First-principles data

compound & space group & functional & result \\
\hline
Pd8Li & I4/mmm & HSE03 & electronic DOS in a window of about ±0.2 eV centered on the Fermi energy 0.965 states/eV per atom \\
Pu$_2$SOF$_2$ & P-4m2, #115 & LDA+U & theoretical E$_{gap}$ 1.8 eV \\